We ran hybrid DFT (HSE06) on Ni_{i} in c-Si (remark: this charge state isn't settled) and found that its distance from the Ni atom to its nearest neighbour, Si (charge +1) is 2.30 Å.